r2SCAN+rVV10 run on HBr adsorbed on bare Pt(111), coverage 0.94 per nm², reacted: split into Br (on Pt) and H (on Pt), 1 Br-H bond opened finished: shortest bond from adsorbate Br to surface Pt = 2.57 angstrom, shortest bond from adsorbate H to surface Pt = 1.54 angstrom